Q: What does rVV10 give for CuH4CoO4 (space group P-1) (+0.8% uniaxial strain along [100])?
A: The longest center-to-vertex distance in the Cu coordination polyhedron is 2.028 Å and the ⟨ε_⊥⟩ is -0.273 %.

Q: What does PBE+D3(BJ) give for monoclinic CuC5N3H4S (space group P21) (+0.5% (001) biaxial strain)?
A: The longest center-to-vertex distance in the Cu coordination polyhedron is 1.989 Å and the out-of-plane strain normal to (001) is -0.596 %.

Q: What does PBEsol give for orthorhombic Co3Cu3Sn2 (space group Pmm2) (uniaxial [100] strain of -2.4%)?
A: The longest center-to-vertex distance in the Cu coordination polyhedron is 2.945 Å and the ⟨ε_⊥⟩ is 0.834 %.

Q: What does PBE give for K2CuAs (space group Cmcm) (-1.5% biaxial strain in the (001) plane)?
A: The longest center-to-vertex distance in the Cu coordination polyhedron is 2.352 Å and the out-of-plane strain normal to (001) is 1.386 %.

Task: estimate the PBE result for orthorhombic CuHgSBr (space group Pmma) (+1% (100) biaxial strain).
Answer: longest center-to-vertex distance in the Cu coordination polyhedron 2.794 Å and out-of-plane strain normal to (100) -1.303 %

Task: estimate the PBE result for orthorhombic RuCoCuAl3 (space group Amm2).
Answer: longest center-to-vertex distance in the Cu coordination polyhedron 3.006 Å

Q: What does PBE give for monoclinic ScCu3In2O6 (space group C2/m) (uniaxial [100] strain of -2.25%)?
A: The longest center-to-vertex distance in the Cu coordination polyhedron is 1.838 Å and the ⟨ε_⊥⟩ is 0.961 %.

Task: estimate the PBE result for orthorhombic CaCu3Zn2 (space group Cmmm).
Answer: longest center-to-vertex distance in the Cu coordination polyhedron 2.586 Å

Task: estimate the PBE result for triclinic LiCuMn2O4 (space group P-1).
Answer: longest center-to-vertex distance in the Cu coordination polyhedron 1.819 Å

Q: What does r2SCAN give for orthorhombic RhCu2Al3 (space group Fmm2) (at a pressure of 10 GPa)?
A: The longest center-to-vertex distance in the Cu coordination polyhedron is 2.679 Å and the ΔV/V is -6.454 %.

Q: What does r2SCAN give for monoclinic Cu4In3AlO8 (space group P2/m) (uniaxial [001] strain of +0.5%)?
A: The longest center-to-vertex distance in the Cu coordination polyhedron is 1.853 Å and the ⟨ε_⊥⟩ is -0.198 %.

Task: estimate the r2SCAN result for β-CuSe.
Answer: longest center-to-vertex distance in the Cu coordination polyhedron 2.471 Å

Task: estimate the r2SCAN result for monoclinic AgCuAl3 (space group Cm) (uniaxial [100] strain of +0.8%).
Answer: longest center-to-vertex distance in the Cu coordination polyhedron 2.924 Å and ⟨ε_⊥⟩ -0.306 %

Task: estimate the r2SCAN result for CuZr (space group Cmcm) (+3% biaxial strain in the (100) plane).
Answer: longest center-to-vertex distance in the Cu coordination polyhedron 3.132 Å and out-of-plane strain normal to (100) -3.228 %

Task: estimate the PBEsol result for orthorhombic MoNiCuAl (space group Pmmm) (+0.5% (001) biaxial strain).
Answer: longest center-to-vertex distance in the Cu coordination polyhedron 2.648 Å and out-of-plane strain normal to (001) -0.628 %

Task: estimate the PBEsol result for monoclinic CuCo2BiO4 (space group C2/m) (at a pressure of 15 GPa).
Answer: longest center-to-vertex distance in the Cu coordination polyhedron 2.072 Å and ΔV/V -7.304 %

Q: What does PBE give for CoCu (space group C2/m) (-1.6% uniaxial strain along [100])?
A: The longest center-to-vertex distance in the Cu coordination polyhedron is 2.726 Å and the ⟨ε_⊥⟩ is 0.730 %.

Q: What does PBEsol give for monoclinic BaH2Cu3V2O10 (space group C2/m) (+2% (010) biaxial strain)?
A: The longest center-to-vertex distance in the Cu coordination polyhedron is 1.999 Å and the out-of-plane strain normal to (010) is -2.414 %.

Q: What does PBEsol give for monoclinic InCu7O4 (space group C2/m) (+1.5% (001) biaxial strain)?
A: The longest center-to-vertex distance in the Cu coordination polyhedron is 1.847 Å and the out-of-plane strain normal to (001) is -2.412 %.

Q: What does PBEsol give for monoclinic Cu2SnS3 (space group Cc) (-1% (001) biaxial strain)?
A: The longest center-to-vertex distance in the Cu coordination polyhedron is 2.288 Å and the out-of-plane strain normal to (001) is 0.837 %.

Task: estimate the PBE result for monoclinic RuCo2Cu (space group Cm) (+3% (100) biaxial strain) (remark: doubtful).
Answer: longest center-to-vertex distance in the Cu coordination polyhedron 2.700 Å and out-of-plane strain normal to (100) -1.890 %

Q: What does PBEsol give for monoclinic CuZr2 (space group C2/m) (-3.6% (010) biaxial strain)?
A: The longest center-to-vertex distance in the Cu coordination polyhedron is 3.359 Å and the out-of-plane strain normal to (010) is 4.799 %.

Task: estimate the PBEsol result for monoclinic CuAl3 (space group C2/m) (uniaxial [100] strain of +1.2%).
Answer: longest center-to-vertex distance in the Cu coordination polyhedron 2.831 Å and ⟨ε_⊥⟩ -0.475 %

Q: What does PBEsol give for orthorhombic CoCu3 (space group Cmmm) (uniaxial [100] strain of +3%)?
A: The longest center-to-vertex distance in the Cu coordination polyhedron is 2.602 Å and the ⟨ε_⊥⟩ is -0.957 %.